Computed values

Pb1 Ru1 Se4 (space group Cmmm); DFT-LDA; net magnetic moment μ: 0.0 μB per atom
ordered MnSe<sub>0.75</sub>Te<sub>0.25</sub> (space group Pmm2), -3.6% uniaxial deformation along [100]; r²SCANh; net magnetic moment μ: 0.0 μB per atom